DFT results

Crystal & Symmetry & System & Method & Remark & Result \\
\hline
BaCu4P2 & R-3m & - & DFT (PBEsol) & - & atomic volume 16.1 Å³ per atom \\
ScPtPdIn & F-43m & - & SCAN & - & atomic volume 17.1 Å³ per atom \\
CaPdN & P4/mmm & - & DFT (PBEsol) & - & resistivity ρ at 300 K 6.3 uOhm cm \\
TiMoSiGe & Pmm2 & - & DFT (LDA) & - & atomic volume 14.7 Å³ per atom \\
rhombohedral Ni₃Se₅O & R3, No. 146 & - & hybrid DFT (HSE06) & doubtful: it includes the strain energy of another functional's geometry & formation energy from the elements -0.24 eV/atom \\
cubic ZnCo₂V & Fm3̄m, No. 225 & - & DFT (PBEsol) & - & electronic DOS in a window of about ±0.2 eV centered on the Fermi energy 0.810 states/eV per atom; average band velocity magnitude at E_F 1.628 10⁵ m/s; DOS spin polarization near E_F 63.20 %; largest local spin magnetic moment μ_spin 0.524 μ_B \\
monoclinic WZnSe₄ & C2/c, No. 15 & at 1.5 GPa & rVV10 & - & minimum optical phonon frequency ω_min at the Γ point (imaginary modes negative) 26.65 cm-1 \\
YZrSn & P4/nmm & - & SevenNet-0 (machine-learned potential) & - & atomic volume 26.5 Å³ per atom \\